Computed values

compound  case  method  remark  result
wet-etch step in which H3PO4 in water breaks the Al-P bond of the AlP cluster model AlCl2(H2O)-PH2  3 further explicit waters, etchant at 1 mol/L, a path on which the metal first binds the new group  ωB97M-V/SMD//B3LYP-D4  this method missed its lab check; no saddle was found, so a constrained structure stands in for it; includes the metal's uptake of water; the metal may hold too few waters  electronic energy of the fourth transition state relative to the separated reactants (Al-P breaks) -158.8 kJ/mol
the aqueous cleavage of the Si-O bond of SiF3-OSi(OH)3 (a cluster model of SiO2) by OH⁻  4 further explicit waters, etchant at 1 mol/L, associative path  ωB97M-V/SMD//B3LYP-D4  this method missed its lab check  electronic energy of the fourth transition state relative to the separated reactants (Si-O breaks and 2 H transfers) -110.0 kJ/mol; electronic energy of the product complex relative to the separated reactants -167.9 kJ/mol